Simulation summary

crystal	symmetry	case	functional	volume [Å³/atom]
S5Se3Sn4	#8	uniaxial strain ∥ [010]: -2.4%	PBEsol	23.9